DFT results

| Crystal | Space group | Functional | Net moment [μB/atom] |
|---|---|---|---|
| RbSnBr3 | Pnma, No. 62 | r2SCAN+rVV10 | 0.0 |